Formula; System; Theory; Remark; Relative energy with respect to the wurtzite phase [meV per formula unit]
zinc blende GaN with Ca on 4.17% of the cation sites and Sn on 4.17% of the cation sites; stress-free, one quasi-random Ga44Ca2Sn2N48 cell; HSE06 on r2SCAN+rVV10 geometries; not checked against measurements; 33.7
layered hexagonal Zn0.67Mg0.33O, held flat, with In substituted on 4.17% of cation sites and 2.08% of cation sites left vacant for charge compensation; fully relaxed, single Zn29Mg16In2O48 SQS; LDA; not checked against measurements; 23.0